Computed values

We ran PBE on Sn2GeSi (#156) and found that its electronic density of states near the Fermi level (within about 0.2 eV) is 0.244 states/eV per atom, its Hill-averaged shear modulus G_H is 21.82 GPa, its modulus of elasticity (Hill average) is 56.65 GPa, its elastic constant C11 is 69.71 GPa, its elastic constant C12 is 34.46 GPa and its elastic constant C13 is 28.43 GPa. When the (010) surface of NiCu5 (C2/m) (5.4 Å film) is calculated with r2SCAN (remark: doubtful), the electronic density of states near the Fermi level (within about 0.2 eV) is 0.392 states/eV per atom. We ran r2SCAN+rVV10 on PtRu(11-20) (#187) (9.6 Å film) (remark: doubtful) and found that its electronic density of states near the Fermi level (within about 0.2 eV) is 1.435 states/eV per atom. When Ta4N5 (#87) is calculated with PBE, the electronic density of states near the Fermi level (within about 0.2 eV) is 0.176 states/eV per atom. We ran PBEsol on Ni4Co(001) (#12) (10.5 Å film) and found that its electronic density of states near the Fermi level (within about 0.2 eV) is 1.508 states/eV per atom, its spin polarization P close to the Fermi level is -76.78 % and its largest atomic spin magnetic moment is 1.683 μ_B. When NiPtGeSi (#11) is calculated with r2SCAN, the electronic density of states near the Fermi level (within about 0.2 eV) is 0.351 states/eV per atom. We ran PBEsol on Cd2Au3(001) (#12) (4.7 Å film) (remark: doubtful) and found that its electronic density of states near the Fermi level (within about 0.2 eV) is 0.265 states/eV per atom. When the (100) surface of RuNi (C2/m) (16.7 Å film) is calculated with PBEsol, the electronic density of states near the Fermi level (within about 0.2 eV) is 1.232 states/eV per atom.